Q: What does HSE give for LiCaCrF6 in No. 149?
A: The sizes of the largest moments within atomic spheres (Cr) is 2.43 μB.

Task: estimate the r²SCAN result for BaMg2P2 in No. 139.
Answer: nearest neighbours (Mg–P) 2.58 Å and nearest neighbours (Ba–P) 3.54 Å